Calculated properties

According to PBEsol on r²SCAN+rVV10 geometries, a slab of Pca2_1 ZrO$_2$(001) in contact on both sides with the Si face of short-circuited NiSi$_2$(001) electrodes (ferroelectric: 8 cation layers, single domain, electrodes: fluorite-type NiSi$_2$ strained to the ferroelectric, interfaces: abrupt, polarization reference: cubic fluorite) (remark: the same calculation in r2SCAN+rVV10 missed its lab check; the electrode is strained by up to 5.8%; an electrode reconstructed; includes any change in the interface's bonding) has a change in the electron barrier on polarization switching (pointing away from the electrode minus toward it) of 0.07 eV.
According to LDA on r²SCAN+rVV10 geometries, a shorted capacitor of polar (Pca21) HfO2 (001) between Mo(110) electrodes (8 cation planes thick, bcc Mo strained to fit the film, abrupt single-domain model, polarization counted from cubic fluorite) (remark: the same calculation in r2SCAN+rVV10 missed its lab check; includes any change in the interface's bonding) has a change in the electron barrier on polarization switching (pointing away from the electrode minus toward it) of -0.21 eV.
At the PBEsol on r²SCAN+rVV10 geometries level, a metal-ferroelectric-metal stack of (001)-oriented P4mm BaTiO$_3$ and Pt(001) electrodes at zero bias (21 cation planes thick, ending in TiO2, fcc Pt strained to fit the film, abrupt single-domain model) (remark: the same calculation in r2SCAN+rVV10 missed its lab check; carriers spilled into the film in r2SCAN+rVV10, so barriers and fields reflect a pinned band edge, not the interface; includes any change in the interface's bonding) shows a change in the electron barrier on polarization switching (pointing away from the electrode minus toward it) of 0.52 eV.
According to LDA on r²SCAN+rVV10 geometries, a shorted capacitor of polar (Pca21) HfO2 (001) between N-ended VN(111) electrodes (8 cation planes thick, rock-salt VN strained to fit the film, abrupt single-domain model, polarization counted from cubic fluorite) (remark: the same calculation in r2SCAN+rVV10 missed its lab check; an electrode reconstructed; includes any change in the interface's bonding) has a change in the electron barrier on polarization switching (pointing away from the electrode minus toward it) of -1.41 eV.
According to RPBE on r²SCAN+rVV10 geometries, a shorted capacitor of wurtzite GaN (0001) between Al(111) electrodes (8 cation planes thick, fcc Al strained to fit the film, single domain) (remark: the same calculation in r2SCAN+rVV10 missed its lab check; an electrode reconstructed; an interface reacted; sensitive to the k-mesh; includes any change in the interface's bonding) has a change in the electron barrier on polarization switching (pointing away from the electrode minus toward it) of -0.16 eV.
According to PBEsol with a finer k-mesh on r²SCAN+rVV10 geometries, a slab of Pca2_1 Hf$_{0.5}$Zr$_{0.5}$O$_2$(001) in contact on both sides with the Si face of short-circuited CoSi$_2$(001) electrodes (10-cation-layer single-domain film, chemically ordered alloy, fluorite-type CoSi$_2$ electrodes strained to match it, atomically abrupt interfaces, cubic fluorite as the polarization reference) (remark: the same calculation in r2SCAN+rVV10 missed its lab check; the electrode is strained by up to 5.1%; includes any change in the interface's bonding) has a change in the electron barrier on polarization switching (pointing away from the electrode minus toward it) of 0.02 eV.
According to LDA on r²SCAN+rVV10 geometries, a metal-ferroelectric-metal stack of (001)-oriented P4mm KNbO$_3$ and V(001) electrodes at zero bias (NbO$_2$-terminated film of 17 cation planes, bcc V electrodes coherently strained to the film, sharp interfaces, monodomain) (remark: the same calculation in r2SCAN+rVV10 missed its lab check; the electrode is strained by up to 5.8%; sensitive to spin; carriers spilled into the film in r2SCAN+rVV10, so barriers and fields reflect a pinned band edge, not the interface; includes any change in the interface's bonding) has a change in the electron barrier on polarization switching (pointing away from the electrode minus toward it) of 0.68 eV.
According to PBEsol on r²SCAN+rVV10 geometries, an orthorhombic (Pca2_1) Hf$_{0.5}$Zr$_{0.5}$O$_2$(001) ferroelectric capacitor with Mo(110) electrodes at zero bias (8 cation planes thick, ordered alloy, bcc Mo strained to fit the film, abrupt single-domain model, polarization counted from cubic fluorite, with 1/2 O added and 1/2 H added for each outermost cation at its top interface, at the bottom electrode) (remark: the same calculation in r2SCAN+rVV10 missed its lab check; includes any change in the interface's bonding) has a change in the electron barrier on polarization switching (pointing away from the electrode minus toward it) of 0.18 eV.
According to RPBE on r²SCAN+rVV10 geometries, a wurtzite AlN (0001) film sandwiched between short-circuited MoO$_2$-terminated SrMoO$_3$(001) electrodes (8 cation planes thick, cubic perovskite SrMoO3 strained to fit the film, single domain) (remark: the same calculation in r2SCAN+rVV10 missed its lab check; an electrode reconstructed; an interface reacted; sensitive to spin; includes any change in the interface's bonding) has a change in the electron barrier on polarization switching (pointing away from the electrode minus toward it) of 1.23 eV.
At the LDA on r²SCAN+rVV10 geometries level, an MFM capacitor at V = 0 (film: Pca21 Hf$_{0.5}$Zr$_{0.5}$O$_2$ (001), both electrodes: TiN (111) with Ti termination) (single-domain ordered-alloy slab with 8 cation planes, rock-salt-structured TiN strained to match it, abrupt contacts, P = 0 for cubic fluorite) (remark: the same calculation in r2SCAN+rVV10 missed its lab check; includes any change in the interface's bonding) shows a change in the electron barrier on polarization switching (pointing away from the electrode minus toward it) of 0.26 eV.
According to r²SCAN+rVV10, a shorted capacitor of tetragonal (P4mm) PbTiO3 (001) between TiN(001) electrodes (16 cation planes thick, ending in TiO2 below and PbO above, rock-salt TiN strained to fit the film, abrupt single-domain model, at the bottom electrode) (remark: this method missed its lab check; the electrode is strained by up to 8.1%; sensitive to the k-mesh; carriers spilled into the film in r2SCAN+rVV10, so barriers and fields reflect a pinned band edge, not the interface; includes any change in the interface's bonding) has a change in the electron barrier on polarization switching (pointing away from the electrode minus toward it) of 0.26 eV, a change in the electron barrier on polarization switching (pointing away from the electrode minus toward it, scaled to a thick film) of 0.28 eV and an effective screening length of 0.013 Å.
According to r²SCAN+rVV10, a wurtzite-type Al$_{0.67}$Sc$_{0.33}$N(0001) capacitor with Ti-terminated TiN(111) electrodes at zero bias (ferroelectric: 10 cation layers, single domain, ordering: zigzag minority-cation chains, electrodes: rock-salt TiN strained to the ferroelectric, interfaces: abrupt) (remark: this method missed its lab check; the electrode is strained by up to 5.6%; includes any change in the interface's bonding) has a change in the electron barrier on polarization switching (pointing away from the electrode minus toward it) of -1.09 eV, a change in the electron barrier on polarization switching (pointing away from the electrode minus toward it, scaled to a thick film) of -1.02 eV and an effective screening length of -0.042 Å.